formula, space group, system, theory, remark, result, lab value
AlCo3, No. 225, -, TM, -, magnetic moment per atom 1.06 μ_B/atom, -
RbNa4AuP2, R-3m, -, SCAN+rVV10, -, electron effective mass 0.54 m0, -
CsK2H2F, Immm, -, r²SCAN, -, frequency of the highest optical mode at Γ in the computed cell 820.9 cm⁻¹, -
Ba3La, No. 139, -, MACE-MPA-0 (machine-learned potential), -, C11 15.34 GPa; C12 10.66 GPa; C13 10.47 GPa; C33 6.45 GPa; C44 9.13 GPa, -
CsNa2Sc3Se6, Cm, -, TASK, doubtful, reciprocal of the direction-averaged inverse hole effective mass 0.557 m0, -
Co4MgY, No. 216, -, LDA, -, magnetic moment per atom 0.37 μ_B/atom, -
NaPt3B, P6/mmm, -, PBEsol, -, formation energy per atom -0.42 eV per atom, -
Al5AsSb4, I-4, at 1 GPa, M06-HF, -, calculated E_gap 5.51 eV, -
AuBaGaSr, No. 160, -, PBEsol, without LO-TO splitting, maximum zone-center phonon frequency (no LO-TO splitting) 164 cm⁻¹, -
elemental tantalum, No. 229, under uniaxial strain of +1% in the [001] direction, r²SCAN, -, "resistivity–mean free path product in the basal plane 4.301 10⁻¹⁶ Ω m²; bulk resistivity × MFP, c direction 4.449 10⁻¹⁶ Ω m²; E_strain 0.555 meV atom⁻¹; uniaxial stress σ (positive in tension) 1.194 GPa", -
AuCa2Sn, No. 123, -, r2SCAN+SOC, doubtful, mean Fermi speed 7.578 10⁵ m/s, -
Cu3Au-type Pt3V, -, under uniaxial strain of -2% in the [111] direction, r2SCAN+SOC, -, electronic density of states near the Fermi level (within about 0.2 eV) 0.929 states/eV per atom; maximum local spin moment 1.673 Bohr magnetons; maximum magnitude of the site-projected orbital moment 0.045 Bohr magnetons, "unstrained Pt3V (phase not stated): ordered moment 1 μB (for V, 1.7 K, atomically ordered)"